Computed values

1. AlGaSSe2 monolayer (α-In2Se3 type, Se-Al-S-Ga-Se bottom to top), AbCaB structure with sixfold metals and centred central anion on the polar form's lattice, measured from the polar form whose fourfold metal lies below: PBEsol (remark: not checked against measurements) energy relative to the polar form 223.23 meV per 5-atom cell
2. amorphous oxide with a metal composition of In:Ga:Zn = 4:2:3, O atom (neighbours Zn at 1.86 Å (which has 4 O), In at 2.04 Å (6 O), In at 2.05 Å (5 O)), non-defective cell, melt-quench realization 6, spectrum broadened by 1 eV, photon energies calibrated using the experimental ZnO peak: LAK with a full core hole on r2SCAN geometries (remark: not checked against measurements; a learned potential made the glass) peak cross-section of the O K-edge absorption (1st of 4 peaks) 1.10 Mb, peak cross-section of the O K-edge absorption (2nd of 4 peaks) 0.75 Mb, peak cross-section of the O K-edge absorption (3rd of 4 peaks) 0.78 Mb, peak cross-section of the O K-edge absorption (4th of 4 peaks) 0.44 Mb
3. ferroelectric orthorhombic hafnia, Si–Ta complex (Si_{Hf}–Ta_{Hf}), charge -2, spin 1/2, about C1 symmetry, nucleus: Hf with 7 O at 2.03 to 2.25 Å, 3.48 Å from the atom with the most spin: r2SCAN on HSE06 geometries (remark: hardly checked against measurements for such a metal; the electron may be partly the host's own; the isotropic part lacks core polarization) isotropic ¹⁷⁷Hf hyperfine coupling a 10.6 MHz, axial ¹⁷⁷Hf hyperfine coupling b (A∥ = a + 2b) 0.33 MHz
4. amorphous indium zinc oxide with an atomic In:Zn ratio of 1:1, In atom (neighbours O at 2.13, 2.19, 2.20, 2.23 and 2.26 Å; H at 1.95 Å; nearest metal Zn at 3.07 Å; 1.95 Å from the defect) at an O vacancy holding one H (charge -1; as H on metal; the missing O was bonded to 3 In; nearest metals In at 2.1 Å, In at 2.2 Å, In at 2.3 Å, Zn at 3.1 Å and Zn at 3.2 Å): r2SCAN (remark: such values missed their lab check, which had only other elements; a learned potential made the glass; it may ionize in a larger cell; metals trap two of the electrons, and in HSE06 such forms are almost never as stable as charge +1) quadrupole coupling C_Q of ¹¹⁵In -133 MHz, field-gradient asymmetry η 0.62
5. zinc-blende GaAs in F-43m, Se on As's site next to interstitial H, charge 0, C3v symmetry: HSE06 at r2SCAN's lattice bond length H-Ga (at the defect, 64-site cell, one k-point) 1.618 Å
6. N(CH3)2 on the θ-CuAl2(101) surface terminated by Al and Cu: rev-vdW-DF2 (remark: this method missed its lab check) formation energy (against CH4(g), NH3(g) and H2(g)) 0.79 eV
7. an O vacancy in amorphous In-Y oxide (In:Y = 5:1), mean over sites: HSE06 (remark: a learned potential made the glass; not checked against measurements; the RPA puts such levels lower in energy; some of its traps are shallow in r2SCAN, and may ionise in a larger cell; leaves out sites that trap nothing; at some sites another trap is over 1 eV lower) transition level below conduction band (+2/0) -0.39 eV, transition level below conduction band (+2/0, after any downhill hop at each charge) -0.50 eV, transition level below conduction band (+2/0, with both charges kept at one site) -0.06 eV
8. clean C54 TiSi2(001) surface, surface Ti atom (bonded to 7 Si, and to O and C of the adsorbate; level with the adsorbate-free surface's top heavy atom) beside reacted Mo(CO)6 (split into C6MoO5 (on Si and Ti) and O (on Si and Ti)), areal coverage of 0.64 per square nanometer: PBEsol ΔSCF on r2SCAN+rVV10 geometries (remark: its lab check passed, but had no case like this; the thin slab distorts; the surface is metastable, as it has a lower form; other products may be lower) core-level Ti 2p3/2 binding-energy shift (relative to the substrate's own line) 0.64 eV
9. initially bare TiN(100), then modified (N replaced by O: 2.8 per nm²), recoil ejection of Ti from the surface, kick along the outward normal to the Ti atom, which has 3 Ti-N and 2 Ti-O bonds to the surface and lies 0.22 Å below the highest atom, 0.71 nm² cell at 0 K, one trajectory after a recoil of 8.224 eV: r2SCAN molecular dynamics force pulling the Ti back (at 9.3 fs) 2.13 eV/Å, force pulling the Ti back (at 19.67 fs) 3.27 eV/Å, force pulling the Ti back (at 29.48 fs) 3.41 eV/Å, force pulling the Ti back (at 43.69 fs) 2.78 eV/Å, force pulling the Ti back (at 60.44 fs) 1.39 eV/Å, force pulling the Ti back (at 82.9 fs) 0.95 eV/Å
10. HfN (hafnium nitride) in Fm-3m, cubic, vacancy-mediated Be diffusion, N-site substitutional–vacancy pair, vacancy also on the N site: PBEsol on r2SCAN geometries (remark: the same calculation in r2SCAN missed its lab check) activation energy of diffusion at a fixed vacancy concentration 3.77 eV
11. 4H-silicon carbide, N–S complex (N_{C}–S_{C}), ground-state structure at each charge state q: DD-r2SCAN (remark: not checked against measurements) relaxation volume (charge +1, Fermi level at the valence band top) 8.9 Å³, relaxation volume (charge +1, Fermi level at the conduction band bottom) 9.4 Å³, slope of the formation energy with tensile biaxial strain in the (001) plane (charge +1, Fermi level at the valence band top) -343 meV/%, slope of the formation energy with tensile strain under uniaxial stress along [100] (charge +1, Fermi level at the valence band top, minimum over orientations) -162 meV/%, slope of the formation energy with tensile strain under uniaxial stress along [100] (charge +1, Fermi level at the valence band top, maximum over orientations) -85 meV/%
12. a shorted capacitor of wurtzite Al0.86Sc0.14N (0001) between N-ended VN(111) electrodes, 8 cation planes thick, ordered alloy with zigzag chains of the rarer cation, rock-salt VN strained to fit the film, abrupt single-domain model: RPBE on r2SCAN+rVV10 geometries (remark: the same calculation in HSE06 missed its lab check; an electrode reconstructed) electron barrier (interface that the polarization points away from) 2.50 eV, electron barrier (interface that the polarization points toward) 2.64 eV, hole barrier (interface that the polarization points away from) 1.02 eV, hole barrier (interface that the polarization points toward) 0.88 eV